Simulation summary

Q: What does optB88-vdW//rev-vdW-DF2 give for BHCl2 on Ru(0001) (remark: the same calculation in rev-vdW-DF2 missed its lab check)?
A: The E_ads (negative if bound) is -1.99 eV and the formation energy w.r.t. HCl(g) + BH3(g) + H2(g) is -3.78 eV.